Calculated properties

With r2SCAN+rVV10, we obtain for a (010)-oriented surface of monoclinic Nb₄CN (P2₁/m) (7.8 Å thick film) a calculated VBM–CBM gap of 0.00 eV.

With GGA-PBEsol, we obtain for a (010)-oriented surface of orthorhombic GeZrO₄ (Cmmm) (10.0 Å thick film) a conduction band minimum below the vacuum level of 6.27 eV.

With r²SCAN, we obtain for a (101̄0)-oriented surface of hexagonal Mg₅In (P6̄2m) (14.4 Å thick film) a vacuum work function of 3.51 eV.

Calculations on neutral antisite Ti on the Zr sublattice in orthorhombic ordered Zr₀.₅Ti₀.₅Si (Pmc2₁) (supercell size: 32 atoms) with r²SCAN yield a N(E) within ~0.4 eV of EF of 0.358 states/eV per atom.

With WC, we obtain for a (110) film of PtAl2 (about 8 Å thick) a vacuum work function of 4.52 eV.

Calculations on P substituting for O (next to 2 Hf and 1 Ti) in Hf2ZrTiO8 (P-4m2) (1 in 16) with PBE+U (remark: doubtful: the moment doesn't fit the electron count, so bands are partly filled on this k-mesh) yield a net spin magnetization integrated over the cell of 0.873 μB and a largest atomic spin magnetic moment of 0.267 μB.

Calculations on a neutral H interstitial defect in cubic carbon (Fd3̄m) (supercell size: 54 atoms) with PW91 (remark: doubtful) yield a net spin magnetization integrated over the cell of 0.481 μB and a largest atomic spin magnetic moment of 0.134 μB.

With GGA-PBEsol, we obtain for the (110) surface of HfTiN2 (P4/mmm) (8.8 Å film) an E_surf of 1.57 J m⁻².

Calculations on a neutral vacant Sn site in ζ′-Au₅Sn (tin-rich, 24 atoms/cell) with GGA-PBE (remark: doubtful: it includes the strain energy of another functional's geometry) yield a formation energy E_f of 1.02 eV.

Calculations on a (112̄0)-oriented surface of rhombohedral strontium subnitride (R3̄m) (5.8 Å thick film) with GGA-PBE yield an E_surf of 0.61 J m⁻².

When RbF (Fm-3m) is measured, the band gap is 10.4 eV. Calculations on rock salt rubidium fluoride with r²SCAN yield a calculated Eg^dir of 6.542 eV.

Calculations on a sheet of Ta2TeS3 with GGA-PBEsol yield a vacuum work function of 5.40 eV.